| compound | space group | system | functional | remark | principal ¹⁷⁷Hf hyperfine value (smallest in size) [MHz] | principal ¹⁷⁷Hf hyperfine value (middle in size) [MHz] | principal ¹⁷⁷Hf hyperfine value (largest in size) [MHz] |
|---|---|---|---|---|---|---|---|
| HfO$_2$ | Pca2$_1$ | Zr atom occupying a Hf lattice site next to a vacancy on the O sublattice, charge -1, spin 1/2, on the O site with 4 Hf at a mean 2.18 Å, about C1 symmetry, nucleus: Hf with 6 O at 2.04 to 2.22 Å, 3.36 Å from the atom with the most spin | HSE06 hybrid DFT | hardly checked against measurements for such a metal; the electron may be partly the host's own; the orbital term is left out, and may be large; the isotropic part lacks core polarization | 54.3 | 58.8 | 72.6 |